r2SCAN run on gallium zinc oxide (amorphous, 2 Ga per 1 Zn), O atom (bonded to 3 Ga; 3.94 Å from the defect) at interstitial H (charge -1; as a hydroxyl; nearest metals Ga at 2.4 Å, Ga at 2.5 Å, Ga at 2.6 Å, Ga at 2.8 Å and Zn at 3.0 Å) (remark: such values missed their lab check; a learned potential made the glass; metals trap two of the electrons; includes a lasting rearrangement of the glass) finished: ¹⁷O quadrupole coupling constant (C_Q) = 6.56 MHz, EFG asymmetry parameter η = 0.35
r2SCAN with semicore states run on amorphous Ga-Zn oxide (Ga:Zn = 5:1), O atom (bonded to 3 Ga at 1.85 to 1.91 Å) (the higher in coupling of 2 such), defect-free, quenched sample 6 (remark: such values missed their lab check; a learned potential made the glass) finished: ¹⁷O quadrupole coupling constant (C_Q) = 6.40 MHz
LAK on r2SCAN geometries run on amorphous 2:1:3 indium-gallium-zinc oxide, O atom (bonded to 1 Ga and 3 Zn; 3.16 Å from the defect) at an O vacancy holding one H (charge +1; as H on metal; the missing O was bonded to 1 In and 2 Zn; nearest metals Zn at 1.8 Å, In at 2.0 Å, Zn at 2.6 Å, Zn at 3.4 Å and Zn at 3.4 Å) (remark: such values missed their lab check; a learned potential made the glass) finished: ¹⁷O quadrupole coupling constant (C_Q) = -2.49 MHz
LAK on r2SCAN geometries run on amorphous In-Ga-Zn oxide (In:Ga:Zn = 1:4:1), O atom (bonded to 3 Ga and 1 Zn; 3.63 Å from the defect) at an O vacancy (charge +2; the missing O was bonded to 1 In and 3 Ga; nearest metals Ga at 2.1 Å, Ga at 2.2 Å, Ga at 2.3 Å, In at 2.5 Å and Ga at 3.1 Å) (remark: such values missed their lab check; a learned potential made the glass; includes a lasting rearrangement of the glass) finished: ¹⁷O quadrupole coupling constant (C_Q) = 3.53 MHz
r2SCAN run on amorphous 1:1:2 indium-gallium-zinc oxide, O atom (bonded to 2 Ga and 1 Zn; 3.51 Å from the defect) at an O vacancy (charge +2; the missing O was bonded to 1 Ga and 2 Zn; nearest metals Zn at 2.4 Å, Zn at 2.5 Å, Ga at 3.0 Å, Zn at 3.1 Å and Ga at 3.3 Å) (remark: such values missed their lab check; a learned potential made the glass) finished: ¹⁷O quadrupole coupling constant (C_Q) = 4.31 MHz, EFG asymmetry parameter η = 0.49
LAK on r2SCAN geometries run on indium zinc oxide (amorphous, 2 In per 1 Zn), O atom (bonded to 3 In and 1 Zn; 3.54 Å from the defect) at an O vacancy (charge +2; the missing O was bonded to 3 In; nearest metals In at 2.0 Å, In at 2.0 Å, In at 2.2 Å, In at 3.4 Å and In at 3.4 Å) (remark: such values missed their lab check; a learned potential made the glass) finished: ¹⁷O quadrupole coupling constant (C_Q) = -2.90 MHz
LAK on r2SCAN geometries run on amorphous In-Ga-Zn oxide (In:Ga:Zn = 5:1:6), O atom (bonded to 2 In and 1 Zn at 1.93 to 2.13 Å), defect-free, quenched sample 5 (remark: such values missed their lab check; a learned potential made the glass) finished: ¹⁷O quadrupole coupling constant (C_Q) = 2.62 MHz
HSE06 on r2SCAN geometries run on amorphous 3:2:1 indium-gallium-zinc oxide, O atom (bonded to 1 In, 1 Ga and 1 Zn; 3.23 Å from the defect) at interstitial H (charge -1; as a hydroxyl; nearest metals Ga at 2.3 Å, Ga at 2.6 Å, Zn at 2.6 Å, Ga at 2.7 Å and In at 2.9 Å) (remark: such values missed their lab check; a learned potential made the glass; it may ionize in a larger cell; metals trap two of the electrons, and in HSE06 such forms are almost never as stable as charge +1) finished: ¹⁷O quadrupole coupling constant (C_Q) = -4.05 MHz